First-principles data

Q: What does r²SCAN give for K2Zn3Po4 in Ibam (nonmagnetic calculation)?
A: The computed min. direct gap is 1.40 eV.

Measurements on SiO2 (cristobalite) find a formation enthalpy of -909.5 kJ/mol, or -3.142 eV/atom (298 K, marked uncertain).
Q: What does r²SCAN give for SiO2 in C2/m?
A: The E_form is -2.8 eV/atom.

Q: What does r²SCAN give for lithium orthoplumbate in Cmcm?
A: The electronic part of the relative permittivity at the r²SCAN level is 3.68.

Q: What does TASK give for Cs5Ca10Br2Cl2F21 in C2/m?
A: The computed band gap is 6.6 eV.

Q: What does r²SCAN give for Y3Rh2Sb3 in C2/m?
A: The net spin moment is 0.0 μB per atom.

Task: estimate the r²SCAN result for the (100) MgZnSe2 surface in I-42d.
Answer: surface energy per unit area 0.7 J/m²

Q: What does r²SCAN give for ErFeZn2 in P-1?
A: The V/N is 17 Å³/atom.

Task: estimate the HSE06 result for WTeSe in Cm.
Answer: computed band gap 1.4 eV